{"compound": "IrPtSi", "space_group": "F-43m, No. 216", "method": "r2SCAN", "density of states within about 0.4 eV of the Fermi energy [states/eV per atom]": 0.304}